First-principles data

At the r²SCAN+rVV10 level, a Hf atom (in a molecule with no bond to the surface; bonded to O and 11 C) of intact adsorbed Hf(MeCp)2Me(OMe) on α-cristobalite SiO2(101) surface with 2.4 OSi(CH3)3 and 2.4 OH groups per nm² (coverage = 0.61/nm2) (remark: one of several forms of this termination) shows a bond distance R(Hf–O) of 1.94 Å, a shortest Hf–C bond of 2.26 Å, a maximum Hf–C bond length of 2.59 Å and a Δz above the uppermost heavy atom of the adsorbate-free surface of 2.1 Å.